formula & symmetry & system & functional & heat of solution of Lu [eV] & heat of solution of Lu at saturation [eV] & change of volume by one atom of Lu [Å³] \\
\hline
HfTa5C5 & C2/m & dilute-limit Lu incorporation & DFT-r2SCAN & -0.72 & 0.08 & 2.2 \\
HfZr5N5 & C2/m & dilute Lu solute & DFT-r2SCAN & -0.59 & -0.06 & 3.0 \\